Calculated properties

Formula & Space group & Functional & Remark & Formation energy referenced to the I4/mmm phases of LaIr$_{2}$B$_{2}$N and LuIr$_{2}$B$_{2}$N [meV atom⁻¹] \\
\hline
LaLuIr$_{4}$B$_{4}$N$_{2}$ & Cmmm, orthorhombic & HSE06 & doubtful: the cell and its end members may not have kept one structure & 6.492 \\